Simulation summary

PBE predicts that a (112̄0)-oriented surface of Ti₂GaAs₃ (space group P6̄m2) (7.2-Å-thick slab) has a work function of 4.8 eV.
PBE predicts that a (010) film of iron diantimonide (~13 Å thick, outermost Sb replaced by As) has a work function of 4.6 eV.
PBE gives a (10-10) film of NiCdSn₂ (about 7 Å thick, orientation given in the ordered crystal's axes, with gallium in place of the outermost tin) a work function of 4.0 eV.
PBE gives the (11-20) surface of MoP (space group P-6m2) (8.0 Å film) a work function of 4.4 eV.